DFT results

When germanium adatom on a free-standing trigonal-prismatic (2H) MoS2 monolayer is calculated with HSE06 (remark: not checked against measurements), the binding energy of the free neutral atom to the sheet (positive if bound) is 0.93 eV.